Zr3PtGa3 [C2/m, No. 12] / r2SCAN meta-GGA / Re εr at 633 nm wavelength: 0.95 / imaginary part of the dielectric function at 633 nm: 19